Calculated properties

crystal	space group	case	theory	remark	result
hafnium silicon selenide(001) slab	P4/nmm	slab: large	r2SCAN+rVV10	-	H adsorption energy with the functional used in this calculation 0.80 eV
BiCrO3	Pnma	-	r2SCAN+U+rVV10, without spin-orbit coupling, at 300 K	-	DOS effective mass of electrons m_de 0.69 mₑ; hole density-of-states effective mass 1.69 mₑ
Bi₂₄PtAs₇S₄₈	P1	-	HSE06	-	calculated band gap 1.3 eV
triclinic CaGe₂O₅	-	-	DD-RSH-CAM with spin-orbit coupling	-	calculated band gap 6.3 eV
Ti₅Co₆Cu	P3̄m1	-	r2SCAN	-	net magnetic moment μ 0.3 μ_B/atom
Cu₂CdSnTe₃S(010) slab	Cm	-	r2SCAN	on (010), next to Cu	r2SCAN activation energy for dissociation of adsorbed H₂ 0.84 eV; energy barrier for dissociating gaseous H₂ on the surface (r²SCAN) 0.764 eV; r2SCAN TS energy for H₂ dissociation relative to the gas-phase molecule and clean surface 0.76 eV
SrMg₄In₈	I4/mmm	-	r2SCAN	-	ρ 5.59 g/cm³; formation energy with respect to competing phases 26 meV atom⁻¹; cohesive energy per atom 2.35 eV/atom; DOS(E_F) 0.38 per eV per atom
YPd₂Si₂(116) slab	I4/mmm	-	r2SCAN	-	work function Φ 4.0 eV
Hg2Ge2AsP3	C2	-	r2SCAN	-	cell volume per atom 23 A^3/atom
Eu₂Ni₂Hg(010) slab	Cmmm	-	RPBE	-	DFT (RPBE) adsorption energy for H* -0.489 eV; CO adsorption energy using the revised PBE functional of Hammer, Hansen and Nørskov -1.64 eV; RPBE adsorption energy of H relative to that of CO 1.15 eV
Zr8O3N2	R-3m	-	r2SCAN	-	ρ 6.98 g/cm³; formation energy with respect to competing phases 160 meV atom⁻¹; cohesive energy per atom 6.72 eV/atom; DOS(E_F) 0.43 per eV per atom
ScNiIn	Pmma	-	r2SCAN	-	net magnetic moment μ 0.0 μ_B/atom